| crystal | symmetry | theory | remark | ΔH_mix relative to LiAgSnSb2 (P-4m2) and LiAgSnAs2 (P-4m2) [meV/atom] |
|---|---|---|---|---|
| Li2Ag2Sn2SbAs3 | Fmm2, orthorhombic | r2SCAN | doubtful: it includes the strain energy of another functional's geometry | 5.669 |